First-principles data

hydroxylated α-cristobalite SiO$_2$(101) (single silanols, 4.9 OH/nm²), surface O atom (bonded to Si, and to Hf of the adsorbate; 0.3 Å below the adsorbate-free surface's top heavy atom) beside the adsorbed product of the step Hf-O-H* + Ti(OMe)4 → Hf-O-Ti(OMe)3* + MeOH (earlier: HfCl4 binds at O-H and loses Cl as HCl, then H2O replaces the grafted group's Cl with OH, releasing HCl (three times)), surface coverage 0.61 nm⁻² by r2SCAN ΔSCF on r2SCAN+rVV10 geometries (remark: its lab check passed, but had no case like this; the product may have lower forms) => core-level O 1s binding energy (from the vacuum level of the adsorbate-free surface, calibrated to one measured line) 536.74 eV, core-level O 1s binding-energy shift (relative to the substrate's own line) -1.23 eV, initial-state part of the O 1s shift (relative to the substrate's own line) -0.66 eV, final-state (screening) part of the O 1s shift (relative to the substrate's own line) -0.57 eV
bare NiAl(110) surface, O atom (bonded to C; one of 2 alike) of intact adsorbed CoCp(CO)2, surface coverage 1.08 nm⁻² by RPBE ΔSCF on r2SCAN+rVV10 geometries (remark: its lab check passed, but had no case like this) => core-level O 1s binding energy (from the Fermi level, calibrated to one measured line) 531.26 eV
hydroxylated monoclinic ZrO2(-111), with 4.5 bridging OH per nm², surface O atom (bonded to 2 H and Zr; donating an H bond to O; 0.9 Å above the adsorbate-free surface's top heavy atom) beside reacted CF3COOH (split into C2F3O2 (on Zr) and H (on O)), coverage 0.75 per nm² by HSE06 ΔSCF on r2SCAN+rVV10 geometries (remark: its lab check passed, but had no case like this; other products may be lower) => core-level O 1s binding energy (from the vacuum level of the adsorbate-free surface, calibrated to one measured line) 538.40 eV, core-level O 1s binding-energy shift (relative to the substrate's own line) 3.77 eV
bare, unpassivated amorphous Al$_2$O$_3$, surface O atom (bonded to 2 Al, and to Al of the adsorbate; 0.1 Å above the adsorbate-free surface's top heavy atom; one of 2 alike) beside reacted AlMe3 (split into C2H6Al (on Al and O) and CH3 (on Al)), surface coverage 0.90 nm⁻² by PBEsol ΔSCF on r2SCAN+rVV10 geometries (remark: its lab check passed, but had no case like this; one small patch, and a learned potential made the glass; other products may be lower) => core-level O 1s binding energy (from the vacuum level of the adsorbate-free surface, calibrated to one measured line) 537.32 eV, core-level O 1s binding-energy shift (relative to the substrate's own line) 0.43 eV
hydroxylated monoclinic HfO2(-111), with 2.3 terminal OH and 2.3 bridging OH per nm², surface O atom (bonded to H and Hf, and to Ru of the adsorbate; 0.1 Å above the adsorbate-free surface's top heavy atom) beside the adsorbed product of the step O-H* + Ru(EtCp)(dmpd) → O-Ru(EtCp)* + Hdmpd (dmpd = 2,4-dimethylpentadienyl), coverage 0.76 per nm² by r2SCAN ΔSCF on r2SCAN+rVV10 geometries (remark: its lab check passed, but had no case like this; the product may have lower forms) => core-level O 1s binding energy (from the vacuum level of the adsorbate-free surface, calibrated to one measured line) 536.52 eV, core-level O 1s binding-energy shift (relative to the substrate's own line) 1.32 eV, initial-state part of the O 1s shift (relative to the substrate's own line) 0.51 eV, final-state (screening) part of the O 1s shift (relative to the substrate's own line) 0.81 eV
Ir(111), with a quarter layer of O in fcc hollows (2×2), surface O atom (bonded to 3 Ir, and to Zr of the adsorbate; 0.1 Å above the adsorbate-free surface's top heavy atom) beside intact adsorbed ZrCl4, coverage 0.98 per nm² by PBEsol ΔSCF on r2SCAN+rVV10 geometries (remark: its lab check passed, but had no case like this) => core-level O 1s binding energy (from the Fermi level, calibrated to one measured line) 530.76 eV
W(110)/a-Al$_2$O$_3$/W(110) (+6.2 O/nm²), O atom (bonded to 2 Al at 1.84 to 1.85 Å and 1 W at 2.17 Å; 3.1 Å from the defect's centre; 2.2 Å into the amorphous Al2O3 from the electrode's outer plane) at Al on W's site (in the electrode's outer plane) in a stack by PBEsol ΔSCF on r2SCAN geometries (remark: atoms' shifts narrowly missed their lab check; one small model of the interface; the stack has a lower, rebuilt form; includes a wider rearrangement of the stack; the oxide's binding energies are probably too high) => core-level O 1s binding energy (from the Fermi level, calibrated to one measured line) 530.75 eV
amorphous InGaZnO4 with 6.9 OH per nm², O atom (in C10H14InO4; bonded to C and In; accepting an H bond from O; one of 4 alike) of the adsorbed product of the step O-H* + In(acac)3 → O-In(acac)2* + Hacac, coverage 0.86 per nm² by r2SCAN ΔSCF on r2SCAN+rVV10 geometries (remark: its lab check passed, but had no case like this; one small patch, and a learned potential made the glass; the surface is metastable, as it has a lower form; the product may have lower forms) => core-level O 1s binding energy (from the vacuum level of the adsorbate-free surface, calibrated to one measured line) 536.44 eV, core-level O 1s binding-energy shift (relative to the substrate's own line) 1.90 eV, initial-state part of the O 1s shift (relative to the substrate's own line) 1.05 eV, final-state (screening) part of the O 1s shift (relative to the substrate's own line) 0.85 eV
fluorinated wurtzite ZnO(10-10), with 11.9 F per nm², surface O atom (bonded to H and 2 Zn; 1.7 Å below the adsorbate-free surface's top heavy atom) beside reacted HCOOH (split into CHO2 (on Zn) and H (on O)), surface coverage 0.75 nm⁻² by r2SCAN ΔSCF on r2SCAN+rVV10 geometries (remark: its lab check passed, but had no case like this; the surface is metastable, as it has a lower form; other products may be lower) => core-level O 1s binding energy (from the vacuum level of the adsorbate-free surface, calibrated to one measured line) 539.07 eV, core-level O 1s binding-energy shift (relative to the substrate's own line) 1.89 eV, initial-state part of the O 1s shift (relative to the substrate's own line) 0.70 eV, final-state (screening) part of the O 1s shift (relative to the substrate's own line) 1.19 eV
clean NiSi(010) (Pnma setting, b the shortest axis), O atom (in C2F3O; bonded to C, and to Si of the surface) of reacted CF3COOH (split into OH (on Si) and C2F3O (on Ni and Si)), surface coverage 0.89 nm⁻² by r2SCAN ΔSCF on r2SCAN+rVV10 geometries (remark: its lab check passed, but had no case like this; the thin slab distorts; the surface is metastable, as it has a lower form; other products may be lower) => core-level O 1s binding energy (from the Fermi level, calibrated to one measured line) 531.30 eV
bare MgO(100) surface, O atom (bonded to H and C, and to Mg of the surface; donating an H bond to O) of intact adsorbed acetylacetone (enol), surface coverage 0.71 nm⁻² by r2SCAN ΔSCF on r2SCAN+rVV10 geometries (remark: at best metastable, as a reacted form is lower; less sure, as electrons probably drifted into a level that the hole pulls down) => core-level O 1s binding energy (from the vacuum level of the adsorbate-free surface, calibrated to one measured line) 538.61 eV, core-level O 1s binding-energy shift (relative to the substrate's own line) 4.74 eV, final-state (screening) part of the O 1s shift (relative to the substrate's own line) 0.57 eV
TiN(111)/m-HfO$_2$(001)/TiN(111) stack, O atom (bonded to 2 Hf at 1.99 to 2.00 Å and 1 Ti at 2.04 Å; 2.1 Å into the monoclinic HfO2(001) from the electrode's outer plane) in a stack by r2SCAN ΔSCF (remark: atoms' shifts narrowly missed their lab check; one small model of the interface; the oxide's binding energies are probably too high) => core-level O 1s binding energy (from the Fermi level, calibrated to one measured line) 531.00 eV
Si$_{0.5}$Ge$_{0.5}$(100)-(2×1):H with one H per dimer atom, O atom (in C2H2F3O2; bonded to H and C) of reacted CF3COOH (turned into C2H2F3O2 (with H from the slab, on Si)), surface coverage 0.82 nm⁻² by PBEsol ΔSCF on r2SCAN+rVV10 geometries (remark: one random arrangement of the alloy; other products may be lower) => core-level O 1s binding energy (from the vacuum level of the adsorbate-free surface, calibrated to one measured line) 537.96 eV
bare β-Ga$_2$O$_3$ (010) surface, surface O atom (bonded to H and 2 Ga; donating an H bond to O; 0.2 Å below the adsorbate-free surface's top heavy atom) beside reacted hexafluoroacetylacetone (enol) (split into C5HF6O2 (on Ga and O) and H (on O)), surface coverage 0.73 nm⁻² by HSE06 ΔSCF on r2SCAN+rVV10 geometries (remark: its lab check passed, but had no case like this; the surface is metastable, as it has a lower form; other products may be lower) => core-level O 1s binding energy (from the vacuum level of the adsorbate-free surface, calibrated to one measured line) 537.71 eV, core-level O 1s binding-energy shift (relative to the substrate's own line) 1.42 eV
(001)-oriented monoclinic HfO$_2$ between (001)-oriented Ti$_3$AlC electrodes, O atom (bonded to 1 Ti at 1.90 Å and 2 Hf at 2.02 to 2.04 Å; 1.8 Å into the monoclinic HfO2(001) from the electrode's outer plane) in a stack by LAK ΔSCF on r2SCAN geometries (remark: atoms' shifts narrowly missed their lab check; one small model of the interface; the stack's own moments are left out; the oxide's binding energies are probably too high) => core-level O 1s binding energy (from the Fermi level, calibrated to one measured line) 530.94 eV
Ru(0001), with a quarter layer of O in hcp hollows (2×2), surface O atom (bonded to 3 Ru, and to Si of the adsorbate; 0.2 Å above the adsorbate-free surface's top heavy atom) beside reacted SiHMe3 (split into C3H9Si (on O) and H (on Ru)), coverage 0.99 per nm² by PBEsol ΔSCF on r2SCAN+rVV10 geometries (remark: its lab check passed, but had no case like this; other products may be lower) => core-level O 1s binding energy (from the Fermi level, calibrated to one measured line) 531.44 eV
AlN (10$\bar{1}$0) face with all top aluminum sites singly occupied by OH and all top nitrogen sites singly occupied by hydrogen, surface O atom (bonded to Al, and to Mo of the adsorbate; level with the adsorbate-free surface's top heavy atom) beside the adsorbed product of the step O-H* + MoO2Cl2 → O-MoO2Cl* + HCl, surface coverage 1.08 nm⁻² by HSE06 ΔSCF on r2SCAN+rVV10 geometries (remark: its lab check passed, but had no case like this; the surface is metastable, as it has a lower form; the product may have lower forms) => core-level O 1s binding energy (from the vacuum level of the adsorbate-free surface, calibrated to one measured line) 535.87 eV
gaseous pentacarbonyliron (Fe(CO)5), O atom (bonded to C; the lower in binding energy of 2 such; one of 3 alike), isolated-molecule calculation by HSE06 ΔSCF on r2SCAN+rVV10 geometries => core-level O 1s binding energy (from the vacuum level, calibrated to one measured line) 539.87 eV, core-level O 1s binding-energy shift (relative to O bonded to 2 H in gaseous H2O) -0.03 eV
adsorbate-free W(110), O atom (bonded to 3 W of the surface; one of 2 alike) of reacted O2 (split into 2 × O (on W)), surface coverage 0.88 nm⁻² by PBEsol ΔSCF on r2SCAN+rVV10 geometries (remark: its lab check passed, but had no case like this; other products may be lower) => core-level O 1s binding energy (from the Fermi level, calibrated to one measured line) 530.77 eV
bare GaAs(110) surface, O atom (bonded to H and C) of intact adsorbed acetic acid, surface coverage 0.74 nm⁻² by r2SCAN ΔSCF on r2SCAN+rVV10 geometries (remark: its lab check passed, but had no case like this; less sure, as electrons probably drifted into a level that the hole pulls down) => core-level O 1s binding energy (from the vacuum level of the adsorbate-free surface, calibrated to one measured line) 538.98 eV
amorphous HfO2 between Ru(0001) electrodes, O atom (bonded to 2 Hf at 2.04 to 2.25 Å and 2 Ru at 2.17 to 2.21 Å; 1.7 Å into the amorphous HfO2 from the electrode's outer plane) in a stack by r2SCAN ΔSCF (remark: atoms' shifts narrowly missed their lab check; one small model of the interface; the stack has a lower, rebuilt form; the oxide's binding energies are probably too high) => core-level O 1s binding energy (from the Fermi level, calibrated to one measured line) 530.21 eV
gaseous bis(1-dimethylamino-2-propoxo)nickel (Ni(dmap)2), O atom (bonded to C and Ni; one of 2 alike), isolated molecule by RPBE ΔSCF on r2SCAN+rVV10 geometries (remark: its lab check passed, but lacked some of these elements) => core-level O 1s binding energy (from the vacuum level, calibrated to one measured line) 535.07 eV, core-level O 1s binding-energy shift (relative to O bonded to 2 H in gaseous H2O) -4.83 eV
anatase TiO$_2$(001) hydroxylated to 4.7 terminal OH groups/nm², O atom (in C4H13N2OTi; bonded to H and Ti; accepting an H bond from O) of the adsorbed product of the step O-Ti(NMe2)3* + H2O → O-Ti(NMe2)2(OH)* + HNMe2 (earlier: Ti(NMe2)4 binds at O-H and loses NMe2 as HNMe2), surface coverage 0.78 nm⁻² by HSE06 ΔSCF on r2SCAN+rVV10 geometries (remark: its lab check passed, but had no case like this; the real surface's full reconstruction is left out; the product may have lower forms) => core-level O 1s binding energy (from the vacuum level of the adsorbate-free surface, calibrated to one measured line) 536.89 eV, core-level O 1s binding-energy shift (relative to the substrate's own line) 1.13 eV
hydroxylated tetragonal SrTiO3(001), SrO-ended, with 3.3 OH that bridge two Sr and 3.3 lattice OH per nm², surface O atom (bonded to H and 2 Sr; accepting an H bond from O; level with the surface's top heavy atom; one of 4 alike) by r2SCAN ΔSCF on r2SCAN+rVV10 geometries (remark: its lab check passed, but had no case like this; the real surface's full reconstruction is left out; the surface is metastable, as it has a lower form) => core-level O 1s binding energy (from the vacuum level, calibrated to one measured line) 534.51 eV, core-level O 1s binding-energy shift (relative to the substrate's own line) 2.02 eV, initial-state part of the O 1s shift (relative to the substrate's own line) 0.23 eV, final-state (screening) part of the O 1s shift (relative to the substrate's own line) 1.79 eV